| formula | symmetry | method | maximum site-projected spin moment [Bohr magnetons] |
|---|---|---|---|
| ScFeBi$_2$O$_6$ | #146 | DFT (r2SCAN) | 4.092 |